Calculated properties

At the r2SCAN+rVV10 level, a parallel bilayer of CdI2-type ZnCl2 on GaS sliding from AbbA BcA to AbbA CaB stacking (sites lettered from the bottom, anions in capitals, strained to a common lattice) (remark: not checked against measurements; rough, as the fitted sliding curve is poor) shows a sliding barrier out of AbbA BcA stacking of 11.35 meV per unit cell, a sliding barrier per area (out of AbbA BcA stacking) of 1.035 meV/Å² and an interlayer sliding barrier out of the AbbA CaB stacking of 10.56 meV per unit cell.
At the r2SCAN+rVV10 level, a bilayer of GaSe-type In2SSe (S-In-In-Se from the bottom) sliding from AbbA BccB to AbbA CaaC stacking (sites lettered from the bottom, anions in capitals) (remark: not checked against measurements) shows a sliding barrier (out of AbbA CaaC stacking) of 18.22 meV per unit cell and a peak interlayer shear stress (out of AbbA BccB stacking) of 321 MPa.